| formula | symmetry | system | theory | remark | Seebeck coefficient at 300 K and a carrier concentration of 1e+18 cm⁻³ [μV K⁻¹] | Seebeck coefficient at 300 K and a carrier concentration of 1e+19 cm⁻³ [μV K⁻¹] | Seebeck coefficient at 300 K and a carrier concentration of 1e+20 cm⁻³ [μV K⁻¹] | Seebeck coefficient at 300 K and a carrier concentration of 1e+21 cm⁻³ [μV K⁻¹] |
|---|---|---|---|---|---|---|---|---|
| CuGaTeS | Cc | holes | r²SCAN+SOC | The undoped crystal's own electrons and holes change the coefficient by 10 μV/K or more up to 10¹⁸ per cm³ at 900 K, and the second set's often at heavier doping and lower temperature too. Those values hang on the gap, and on giving electrons and holes the same relaxation time. r2SCAN usually makes a gap too narrow. HSE06 gives these bands a gap of 1.55 eV | 420 | 235 | 111 | 60 |